Computed values

2H-AgGaO2 (space group P63/mmc); r2SCAN (remark: doubtful: it includes the strain energy of another functional's geometry); E<sub>f</sub> -1.45 eV per atom